ordered Hf0.6Ti0.4Se1.6Te0.4, Sb-for-Se substitution (Sb_Se) (site 1 of 8) in a sheet, 1 in 16 / r²SCAN / ΔE_sub: 2.2 eV
OsMnVTa (space group I4/mmm) / MS-PBEl (remark: doubtful: it includes the strain energy of another functional's geometry) / enthalpy of formation: -0.3 eV per atom
Zr4O4Te3S (space group Cm) / rev-vdW-DF2 / enthalpy of formation: -2.2 eV per atom
CdPt2Ca2, slab cut parallel to the (010) plane, about 9 Å thick, with Ni for the outermost Pt / GGA-PBEsol / avg. NN distance rNN: 2.697 angstrom / separation of the outermost nuclei along the surface normal: 7.696 angstrom / distance from a substituted site to the nearest host atom in the film: 2.326 angstrom
Y3Sc3RhSi2 (space group P-62m) / GGA-PBEsol / density of states within about 0.4 eV of the Fermi energy: 1.101 states/eV per atom
AuKCl4 (space group P21/c), neutral K interstitial (K_i), 24-atom cell, from the pure elements / AM05 (remark: doubtful: it includes the strain energy of another functional's geometry) / defect formation enthalpy ΔHf: -2.2 eV
TaZr2C2N (11-20) surface (space group P3m1), 8.1 Å film / GGA-PBEsol / E_vac − EF: 3.2 eV
Ca2CdO3 (space group P-3m1) / HSEsol / computed electronic band gap: 3.8 eV
Sr3As2 (space group P-3m1) / GGA-PBEsol / lattice parameter a: 5.213 angstrom / unit-cell parameter c: 6.740 angstrom
Al3PtRu4Ti2 (11-20) surface (space group R3m), 6.4 Å film / HSE (remark: doubtful: it includes the strain energy of another functional's geometry) / γ_surf: 2.7 J/m2
CoV10 (space group C2/m) / MEAM (force field) / bulk modulus B0: 159 GPa
CuIr4La2P3 (space group P-4m2), Lu-for-La substitution (Lu_La), 1 in 6 / GGA-PBEsol / density of states within about 0.4 eV of the Fermi energy: 0.403 states/eV per atom
stannite Cu2CdSnS4 (space group I-42m) / N12-SX / computed HOMO-LUMO energy gap ΔEHL: 1.112 eV
Cu4La4S7O (space group R3m) / MACE-MPA-0 (machine-learned potential) / frequency of the highest optical mode at Γ in the computed cell: 466.9 1/cm
ZnLiRuZr3 (space group I4/mmm) / HSE / computed electronic band gap: 0.0 eV
TaSi2 (space group P3112), Ti substituting for Ta, 1 in 9 / r²SCAN / lattice parameter a: 4.774 angstrom / unit-cell parameter c: 6.557 angstrom / average bond length at the dopant site (10 nearest neighbors): 2.677 angstrom / ΔV_atom/V_atom: -0.330 %
ordered Rb0.5Li0.5HBrCl (space group C2) / AM05 / computed electronic band gap: 4.8 eV
ordered ScSe0.5S0.5 (11-20) surface (space group P63/mmc), 9.2 Å film / SCAN+rVV10 / density of states within about 0.4 eV of the Fermi energy: 0.574 states/eV per atom
ordered W0.75Mo0.25 (space group Fm-3m), neutral Mo antisite on the W site (Mo_W) (next to 4 Mo and 4 W), 32-atom cell / HISS (remark: doubtful) / density of states within about 0.4 eV of the Fermi energy: 0.304 states/eV per atom
VHf2S4Te2 (space group C2/m) / rev-vdW-DF2 / density of states within about 0.4 eV of the Fermi energy: 0.475 states/eV per atom / near-EF spin polarization: 57.85 % / maximum site-projected spin moment: 1.350 μB
In5AgY (space group P4/mmm), Cd-for-Ag substitution (Cd_Ag), 1 in 4 / vdW-DF (remark: doubtful: it includes the strain energy of another functional's geometry) / ΔE_sub: 0.2 eV
Ra2TeF2 (space group I4/mmm) / HSE12s / computed Eg (direct): 3.306 eV
TaCs2F2Br4 (110) surface (space group C2/m), 6.1 Å film / GGA-PBEsol / γ_surf: 0.1 J/m2
Ti3Mo2Rh (space group P4/mmm) / LDA / density of states within about 0.4 eV of the Fermi energy: 1.031 states/eV per atom